Computed values

NbIr₈ (space group I4/mmm), (110) surface, 11.6 Å film / GGA-PBEsol / electron work function: 5.37 eV
W₂SeTe₃ (space group Pm), two-dimensional crystal, 2 layers / r2SCAN+rVV10 (remark: doubtful) / electron work function: 4.48 eV
TaPtCuZn (space group F-43m), (110) surface, 17.4 Å film / HSE / electron work function: 4.62 eV
La₂AgF₈ (space group C2/m), (010) surface, 5.6 Å film / HISS / electron work function: 6.36 eV
Y₆Al₂N (space group Fm-3m), (111) surface, 11.0 Å film / r2SCAN+SOC / electron work function: 3.54 eV
V₃B₂ (space group P4/mbm), (100) surface, 5.7 Å film / LDA / electron work function: 4.45 eV
Ti₃FeN (space group Cmcm), (110) surface, 11.4 Å film / optPBE-vdW / electron work function: 3.34 eV
CaSc₂Pd₂ (space group P4/mbm), (100) surface, 7.8 Å film / GGA-PBEsol / electron work function: 3.57 eV
Ni₈N (space group Fm-3m), (111) surface, 12.3 Å film / r²SCAN / electron work function: 5.14 eV
NbMoSe₄, neutral niobium vacancy defect (VNb) in a sheet, 36-atom cell / GGA-PBEsol / electron work function: 5.37 eV
Mg₃La₃Ir₂Au (space group P-62m), (10-10) surface, 13.1 Å film / r²SCAN / electron work function: 2.33 eV
ZrMoN (space group P4/nmm), (100) surface, 4.8 Å film / r²SCAN / electron work function: 3.45 eV
Ta₅Mo₂ (space group C2/m), (001) surface, 14.3 Å film / r²SCAN / electron work function: 3.74 eV
CaMgAu₂ (space group P4/mmm), (110) surface, 7.2 Å film / GGA-PBEsol / electron work function: 3.39 eV
VCo2Ni (space group R-3m), (0001) surface, 17.9 Å film / GGA-PBEsol (remark: doubtful) / electron work function: 5.23 eV
MgNbCo2 (space group Fm-3m), (110) surface, 8.4 Å film / HISS / electron work function: 4.42 eV
Rh₂AgSn₂ (space group P4/mbm), (101) surface, 11.4 Å film / AM05 / electron work function: 4.14 eV
Ca₂PtAu (space group Amm2), (010) surface, 5.8 Å film / r²SCAN / electron work function: 3.05 eV
V₂AuS₄ (space group Imm2), (100) surface, 7.8 Å film / HSE / electron work function: 4.97 eV
VW3N4 (space group Imm2), (100) surface, 5.7 Å film / r²SCAN / electron work function: 4.67 eV
AgTeF₆ (space group Fm-3m), (110) surface, 9.1 Å film / r2SCAN+SOC (remark: doubtful) / electron work function: 6.41 eV
Pt₃Ni (space group Pmmm), (110) surface, 4.4 Å film / GGA-PBEsol / electron work function: 5.63 eV
MgCu₂In (space group Fm-3m), (110) surface, 11.1 Å film / r²SCAN / electron work function: 4.22 eV
Y₃IrO (space group Cmcm), (100) surface, 5.5 Å film / HSE / electron work function: 3.12 eV
Pd2Te (space group I4/mmm), (001) surface, 4.1 Å film / vdW-DF3-opt2 / electron work function: 4.60 eV
RuIr₂Si₂ (space group P-3m1), (10-11) surface, 11.4 Å film / vdW-DF-C09 / electron work function: 4.80 eV
Mg2ScPd (space group F-43m), (110) surface, 4.7 Å film / GGA-PBEsol / electron work function: 3.79 eV
Ti₂Cr₂C₃N (space group R-3m), (11-20) surface, 4.4 Å film / HISS / electron work function: 4.27 eV
Fe3Pt2, (001) film, about 9 Å thick ({100} on the underlying cubic axes), with Mn for the outermost Fe / vdW-DF-cx+SOC / electron work function: 4.23 eV
IrPTe (space group Pmn21), (010) surface, 19.6 Å film / SOGGA / electron work function: 4.72 eV
Co4InS8 (space group F-43m), (001) surface, 14.4 Å film / r²SCAN / electron work function: 5.69 eV
CeTeCl (space group P4/nmm), (001) surface, 8.1 Å film / PBEsol+SOC / electron work function: 4.68 eV